DFT results

When SrMo6Se8 (R-3) is calculated with r²SCAN, the net magnetization is 0.0 μ_B/atom.

When ordered Hg0.75Cd0.25S (P-43m, #215) is calculated with r2SCAN+rVV10, the net magnetization is 0.0 μ_B/atom.

When Cu2CdGeTe3S (Cm) is calculated with HSE06, the net magnetization is 0.0 μ_B/atom.

We ran r²SCAN on O5 Ru2 (C2/c, #15) and found that its net magnetization is 0.0 μ_B/atom.

We ran r²SCAN on Sc4SbS3 (P63/mmc) and found that its net magnetization is 0.0 μ_B/atom.

When La3 Rh2 (R-3, #148) is calculated with r²SCAN (remark: the magnetic order is undecided), the net magnetization is 0.0 μ_B/atom.

When Ga2 Li1 O8 V3 (R-3m, #166) is calculated with HSE06, the net magnetization is 0.0 μ_B/atom.

When Ba2Se3 (C2/m) is calculated with r2SCAN+rVV10, the net magnetization is 0.0 μ_B/atom.

When Ge2 Sc7 Te2 (Imm2, #44) is calculated with PBEsol, the net magnetization is 0.0 μ_B/atom.

When lithium iodate (Pna2_1, #33) is calculated with r²SCAN, the net magnetization is 0.0 μ_B/atom.

We ran r2SCAN+rVV10 on MgZn2Te3 (Cc) and found that its net magnetization is 0.0 μ_B/atom.

We ran r²SCAN on chromium sesquiselenide (P-31c, #163) and found that its net magnetization is 1.2 μ_B/atom.